Q: What does DFT (r2SCAN) give for the Ta_Hf defect (next to 6 Fe, 6 Hf and 2 Rh) in Hf₆Fe₅Rh in C2/m, no. 12 (1-in-12 replacement)?
A: The density of states within about 0.4 eV of the Fermi level is 0.520 states/eV per atom, the spin polarisation near the Fermi level is 38.79 %, the net spin moment of the cell is 3.82 μB and the largest spin moment on one atom is 1.093 μB.